| crystal | symmetry | case | method | calculated smallest direct gap [eV] |
|---|---|---|---|---|
| Al2SeS | P3m1 | +1.5% biaxial strain in the (0001) plane | HSE06@PBE | 2.877 |